DFT results

compound, symmetry, case, functional, remark, result, expt.
Mg2SiGeO6, C2/m, -, rigid-ion Morse (force field), -, volume 9.1 Å³ per atom, -
(110) Y5RuAg4 surface, P4/mmm, 9.9 Å film, r²SCAN, -, density of states within about 0.2 eV of the Fermi level 0.801 states/eV per atom, -
(010) PbSnSSe surface, Cm, 6.3 Å film, r²SCAN, -, electron affinity 4.11 eV, -
Y2Re3NiSi4, P-4m2, -, HSE, -, density of states within about 0.4 eV of the Fermi level 0.460 states/eV per atom, -
(010) Pd5Te surface, C2/m, 7.9 Å film, r²SCAN, -, computed band gap 0.00 eV, "bulk Pd5Te (phase not stated): band gap = 0 eV (a metal, no gap)"
YRhAuAg, Pmmm, "neutral Ag-on-Rh antisite, 32-atom cell, from the pure elements", HSE, doubtful: it includes the strain energy of another functional's geometry, formation energy 2.10 eV, -
CaTiF6, -, "(001) film, about 8 Å thick, with Br for the outermost F", HSE12s, -, ionization energy 8.57 eV, -
MgZnS2, Pmn21, -, TM, -, computed widest gap near the Fermi level 2.862 eV; computed gap between filled and empty levels 2.862 eV, -